Task: estimate the HSE06 on r²SCAN geometries result for a Zn atom (bonded to 4 O; 3.82 Å from the defect) at interstitial H (charge +1; as a hydroxyl; nearest metals In at 2.6 Å, Ga at 2.6 Å, In at 2.7 Å, Ga at 2.8 Å and In at 2.8 Å) in amorphous In-Ga-Zn oxide (In:Ga:Zn = 2:1:1) (remark: such values missed their lab check; a learned potential made the glass).
Answer: quadrupole coupling C_Q of ⁶⁷Zn 24.9 MHz

Task: estimate the LC-ωPBE-D3(BJ)/SMD//B3LYP-D4 result for the aqueous cleavage of the Si-N bond of SiF3-N(SiH3)2 (a cluster model of silicon nitride) by NH2O⁻ (3 further explicit waters, etchant at 1 mol/L, associative path) (remark: this method missed its lab check; rough, as its top isn't a saddle; ωB97M-V's Si-N barriers are far below those from measured etch rates).
Answer: Gibbs energy barrier at 25 °C (largest rise from the reactants or any minimum reached first) 280.6 kJ/mol and log10 of the Eyring rate per bond in s⁻¹ (25 °C, 1 mol/L of etchant) -36.4

Q: What does r²SCAN give for the Ag_i defect in beta-Si3N4 (M_tot = 1 μ_B at q = -2, M_tot = 0 μ_B at q = -3) (remark: one charge is never the lowest (negative U); such energies were too low in their lab check)?
A: The vertical photoionization energy (electron release from charge -3) is 1.14 eV and the vertical emission energy if radiative (hole capture at charge -3) is 3.84 eV.

Task: estimate the rev-vdW-DF2//r²SCAN+rVV10 result for the etch step (*Si)SiCl3 → *SiCl + SiCl2(g) (SiCl2 leaving; once the site has reacted with 2 HCl) on Si(111) with one H on each top Si atom (cell area 1.15 nm²) (remark: r2SCAN+rVV10 missed its lab check on desorption).
Answer: reaction energy (to the separated products) 1.50 eV and desorption energy of the gaseous product 0.34 eV